First-principles data

cubic Al in Fm-3m, no. 225, isolated 1.79 nm thick (100) slab, 9-atomic-layer-thick film; PBEsol on rescaled r2SCAN geometries (remark: this method missed its lab check on elements' work functions); work function: 4.29 eV
bare TiN(100), C atom (bonded to 2 H, C and I) of intact adsorbed EtI, coverage 0.86 per nm²; r2SCAN on r2SCAN+rVV10 geometries; Bader charge of C (ground state): -0.18 e; Bader charge of C (with the core hole, counting its charge): -1.08 e; adsorbate's gain of Bader electrons with the core hole (which overstates the charge transfer): 1.13
amorphous oxide with a metal composition of In:Ga:Zn = 3:1:2, Ga atom (bonded to 5 O; 3.18 Å from the defect) at an O vacancy holding one H (charge +1; as H on metal; the missing O was bonded to 2 In and 1 Ga; nearest metals In at 2.0 Å, In at 2.4 Å, Ga at 2.4 Å, Ga at 3.2 Å and Zn at 3.5 Å); r2SCAN (remark: not checked against measurements; a learned potential made the glass; without the cell's charged background, about 0.2 eV higher per unit of positive charge; with the core hole its sign may differ); initial-state Ga 1s binding-energy shift (relative to its element's mean in the defect-free film): 0.41 eV; initial-state Ga 1s binding-energy shift (relative to the same atom without the defect): 0.09 eV
hexagonal Ru in P6_3/mmc, no. 194, freestanding NW (wire axis ∥ [0001], D = 0.49 nm), 6 atoms per unit cell; r2SCAN (remark: not checked against measurements; magnetic here, unlike the bulk, perhaps spuriously); excess energy over the bulk crystal (0 K): 2.236 eV/atom; excess energy per nominal surface area (0 K): 3.26 J/m²
gas-phase dissociative electron attachment e⁻ + GeMe2 → GeMe⁻ + CH3; CCSD(T)//ωB97X-D3(BJ) (remark: not checked against measurements; a structure keeps a stray imaginary mode); thermochemical threshold energy at 0 K: 1.91 eV
gas-phase dissociation HfCl3(NEt2)⁺ → HfCl2(NEt2)⁺ (rearranged) + Cl; ωB97M-V//ωB97X-D3(BJ) (remark: not checked against measurements); dissociation energy at 0 K: 3.32 eV
Al vacancy on the Al-terminated (001) surface of D0_22 Al3Hf, outermost atoms shifted to the lowest-energy configuration found without enlarging the as-cut cell; PBEsol + transition-state theory with r2SCAN vibrations (remark: the same calculation in r2SCAN missed its lab check on pure metals' adatoms); log10 of the defect's own diffusion coefficient in cm²/s at 300 °C: -6.0; log10 of the surface mass-transport diffusivity δD in cm³/s at 100 °C (stoichiometric crystal): -20.4; log10 of the surface mass-transport diffusivity δD in cm³/s at 300 °C (stoichiometric crystal): -16.9; log10 of the surface mass-transport diffusivity δD in cm³/s at 400 °C (stoichiometric crystal): -15.9
isolated neutral Li–Zn diatomic system, classical trajectories on the repulsive branch of the lowest potential curve found, at the stated c.m. energy; scalar-relativistic Hartree-Fock (remark: not checked against measurements); momentum-transfer cross section (at 100 eV): 1.59 Å²; momentum-transfer cross section (at 300 eV): 0.792 Å²; momentum-transfer cross section (at 1000 eV): 0.314 Å²; momentum-transfer cross section (at 3000 eV): 0.121 Å²
gaseous Si(CH2Ph)F3, name: (benzyl)trifluorosilane; PBE0-D3(BJ)//ωB97X-D3(BJ) (remark: this method's mean absolute error is over its lab check's limit; the ion is at best metastable); adiabatic electron affinity: -0.48 eV
cubic CdTe in F-43m, no. 216, substitutional Na on the Cd site at the (111) intrinsic stacking fault, q = -1; r2SCAN (remark: not checked against measurements); segregation energy (on the site nearest the fault plane, negative if bound, from the side of the polar fault on which the guest's energy is lower): -0.008 eV; segregation energy (on the lowest site near the fault, negative if bound, from the side of the polar fault on which the guest's energy is lower): -0.011 eV
AlN(10-10), with one OH on each top Al and one H on each top N, after adsorbing 8.6 HCl per nm², surface unit cell of 0.93 nm²; rev-vdW-DF2//r2SCAN+rVV10 (remark: a rebuilt layer, which a real surface needn't reach; the starting surface has a lower form); shift of the vacuum level from the unmodified surface (against the potential deep in the slab): 1.46 eV
Ti(CH3)2Cp2 adsorbed on Al-terminated Al3Ti(110) precovered with 2.7 CH3CH(CH2)CH3 per nm², 1.87 nm² surface supercell; RPBE//rev-vdW-DF2 (remark: the same calculation in rev-vdW-DF2 missed its lab check on clean surfaces; the program warned about an electronic state; an adsorbed state may be short-lived; it may split as it lands); adsorption energy (negative if bound): 0.97 eV
diamond cubic Si, Na–In complex (Na(i)–In(Si)), most stable configuration of each charge state; DD-r2SCAN; lowest principal value of the elastic dipole (positive if it expands the crystal) (charge 0): 14.4 eV; middle principal value of the elastic dipole (positive if it expands the crystal) (charge 0): 14.4 eV; highest principal value of the elastic dipole (positive if it expands the crystal) (charge 0): 16.8 eV
antiperovskite Ti3InC in Pm-3m, no. 221, structure optimized with r2SCAN; HSE06 + Boltzmann transport with a constant mean free path (remark: the same calculation in r2SCAN missed its lab check); ordinary weak-field Hall coefficient at 295 K (negative if electron-like): 2.38 ×10⁻¹⁰ m³/C
an isolated pair of neutral Ga and Kr atoms, lowest electronic state found, the interaction energy over the bare nuclei's repulsion; scalar-relativistic r2SCAN (remark: not checked against measurements); screening function (3.25 Å apart): -8.19e-07
amorphous indium zinc oxide with an atomic In:Zn ratio of 1:1, In atom (bonded to 5 O at 2.06 to 2.21 Å) (the higher in coupling of 2 such), pristine, quenched model 2; r2SCAN with semicore states (remark: such values missed their lab check, which had only other elements; a learned potential made the glass); quadrupole coupling C_Q of ¹¹⁵In: 267 MHz
alpha-quartz SiO2 in P3_221, no. 154, B–As complex (BSi–AsSi), charge 0, C1 symmetry, local vibrational mode: the highest of 3, in a phonon gap; r2SCAN (remark: its lab check passed, but had no case like this; the structure may be metastable in r2SCAN); harmonic wavenumber: 954 cm-1; harmonic wavenumber (¹⁰B in place of ¹¹B at the defect's B): 967 cm-1; harmonic wavenumber (¹⁸O in place of ¹⁶O at an O 1.73 Å from the defect's B): 951 cm-1
monoclinic InGaZnO4 in P2/m, no. 10, native Ga interstitial (Ga(i)), no cation disorder, net spin moment 0 μB in charge state +3 and 1 μB in charge state +2, charge state +3 being a metastable configuration; HSE06 (remark: the same atoms are lower as another defect; one charge is never the lowest (negative U); from an extrapolated curve; such values missed their lab check); relaxation energy (charge +2, from the geometry of charge +3): 0.74 eV; Huang Rhys factor (charge +2, from the geometry of charge +3): 19
the gas-phase dissociative ionization e⁻ + MgMeCl → MgCl + CH3⁺ + 2 e⁻; B2GP-PLYP-D3(BJ)//ωB97X-D3(BJ) (remark: not checked against measurements); thermochemical threshold energy at 0 K: 12.41 eV
single Pd adatom at a close-packed step of W(110); transition-state theory on RPBE with r2SCAN+rVV10's prefactor (remark: the same calculation in r2SCAN+rVV10 missed its lab check on barriers); rate per path of descending the step by a hop (25 °C): 39 s⁻¹; rate per path of descending the step by a hop (100 °C): 4900 s⁻¹; rate per path of descending the step by a hop (250 °C): 1.2e+06 s⁻¹; rate per path of descending the step by a hop (400 °C): 2.7e+07 s⁻¹
cubic Ni in Fm-3m, no. 225, kink in the [011]-directed step bounding the (100) terrace, non-reconstructed (11 -2 1) vicinal model, 7.3 Å between kinks, 9.0 Å terraces; PBEsol (remark: the same calculation in r2SCAN+rVV10 missed its lab check); kink formation energy: 188 meV; mean distance between thermal kinks (estimated at 25 °C for independent kinks): 190 nm; mean distance between thermal kinks (estimated at 200 °C for independent kinks): 13 nm; mean distance between thermal kinks (estimated at 400 °C for independent kinks): 3.4 nm
fragmentation of AsI into arsenic and iodine atoms in the vapor phase; CCSD(T)//ωB97X-D3(BJ) (remark: not checked against measurements); bond dissociation energy at 0 K: 1.91 eV
CH2CH2OH(ads) on Br-precovered Mo(110) with an Br areal density of 5.3 × 10^14 cm⁻², 1.12 nm² surface supercell; r2SCAN+rVV10//rev-vdW-DF2 (remark: the same calculation in rev-vdW-DF2 missed its lab check on clean surfaces; the layer rearranges into a higher form than its reference, and a lower one may exist); formation energy (against CH4(g), H2O(g) and H2(g)): 1.53 eV; change in adsorption energy from the clean surface (positive if weaker): 0.62 eV
the aqueous cleavage of the Ge-Si bond of Ge(SiH3)F2-SiH3 (a cluster model of SiGe) by HF2⁻, 3 further explicit waters, etchant at 1 mol/L, associative path; ωB97M-V/SMD//B3LYP-D4 (remark: this method missed its lab check); Gibbs energy of the third intermediate relative to the separated reactants (adduct, 25 °C): 68.5 kJ/mol; Gibbs energy of the fourth transition state relative to the separated reactants (Ge-Si breaks, 25 °C): 141.3 kJ/mol; Gibbs energy of the fourth intermediate relative to the separated reactants (with the bond broken and a new group on the center, 25 °C): 129.7 kJ/mol; Gibbs energy of the product complex relative to the separated reactants (25 °C): -35.8 kJ/mol
N at the coincidence interface of Rh(111) with Ta-terminated WC-type TaN(0001), most stable interstitial site, one solute atom per 1.00 nm², matched at 16:13 surface cells, rotated by 13.9°, TaN strained by 1.5% and 1.5%; r2SCAN (remark: not checked against measurements; an idealized interface, with no sites tried inside the TaN); segregation energy from an interstitial site in bulk Rh (negative if bound): -2.34 eV
polar orthorhombic (Pca21) ZrO2 with Al on 6.25% of the cation sites and compensating vacancies on 1.56% of the O sites, (111) film at +1% biaxial strain, one quasi-random Zr30Al2O63 cell, single domain, axis 1 the long one and 3 along the polarization as counted from fluorite; PBEsol (remark: not checked against measurements); elastic constant C44: 62 GPa; elastic constant C55: 44 GPa; elastic constant C66: 83 GPa
gas-phase reaction ReCl(CO)5 → Re(CO)5 + Cl; r2SCAN-D4//PBE0-D3(BJ); bond dissociation enthalpy at 298 K: 342.1 kJ/mol
Mo(NH)F3* + H* → Mo(NH)F2* + HF* on the Mo/N-terminated β-Mo2N(001) surface; optB88-vdW//rev-vdW-DF2 (remark: this method puts whole depositions too far uphill); reaction energy (each species adsorbed separately): 1.91 eV
gas-phase dissociative ionization e⁻ + iPr-fmd → (CH3)2CHNCH⁺ + NiPr + 2 e⁻, parent molecule: the neutral radical of the N,N'-diisopropylformamidinato ligand; ωB97M-V//ωB97X-D3(BJ) (remark: not checked against measurements); thermochemical threshold energy at 0 K: 9.65 eV
wurtzite-type Al0.75Sc0.25N with lanthanum substituted on 2.08% of the cation sites, 0 GPa, Al35Sc12LaN48 quasirandom supercell, single configuration; r2SCAN+rVV10; volume per cation site: 22.79 Å³; c/a ratio: 1.556; mean internal parameter u: 0.3905
HBr/a-HfO2 (coverage 7.5 nm⁻², clean starting surface), surface unit cell of 1.20 nm²; r2SCAN+rVV10 (remark: a rebuilt layer, which a real surface needn't reach; one patch of a glass that a learned potential made); mean Bader charge before the modification (surface Hf bonded to 1 Br of the added atoms): 2.65 e; mean Bader charge after the modification (surface Hf bonded to 1 Br of the added atoms): 2.66 e; mean length of the intact back bonds to O before the modification (surface Hf bonded to 1 Br of the added atoms): 2.078 Å; mean length of the intact back bonds to O after the modification (surface Hf bonded to 1 Br of the added atoms): 2.122 Å
HCHO(a) → CH2(a) + O(a) step on the C49-TiSi2(021) slab terminated by Si (bulk cell with a < c < b); RPBE//rev-vdW-DF2 (remark: not checked against measurements; the surface itself rearranges); reaction energy (each species adsorbed separately): -1.12 eV